tetragonal BaTiO$_{3}$(001) thin film (space group P4mm) with vanadium (001) top and bottom electrodes shorted together, 17 cation planes thick, ending in BaO, bcc V strained to fit the film, started as one domain, polarity named as it started; spin-polarized r2SCAN+rVV10 on geometries relaxed without spin (remark: the same calculation in HSE06 missed its lab check; the electrode is strained by up to 5.9%; the film split into two opposed domains, so its polarization and field are only means; carriers spilled into the film in r2SCAN+rVV10, so barriers and fields reflect a pinned band edge, not the interface; rough, as the potential in the film isn't linear); electron barrier Φ$_{e}$ at the interface with negative bound polarization charge: -0.43 eV; φ$_{Bn}$ at the interface where P points from the film into the electrode: -0.41 eV; p-type SBH (polarization away from the interface): 2.59 eV; hole SBH at the interface on the head side of the polarization vector: 2.57 eV
TiB$_{2}$/o-HfO$_{2}$/TiB$_{2}$ stack in short circuit ((001)-oriented Pca2_1 film, Ti-terminated (0001) electrodes), 8 cation monolayers, single-domain state, abrupt contacts to AlB$_{2}$-type TiB$_{2}$ strained onto the film, P defined relative to centrosymmetric cubic fluorite; PBEsol on r2SCAN+rVV10 geometries (remark: the same calculation in HSE06 missed its lab check); electron barrier Φ$_{e}$ at the interface with negative bound polarization charge: 0.93 eV; φ$_{Bn}$ at the interface where P points from the film into the electrode: 0.60 eV; p-type SBH (polarization away from the interface): 3.42 eV; hole SBH at the interface on the head side of the polarization vector: 3.75 eV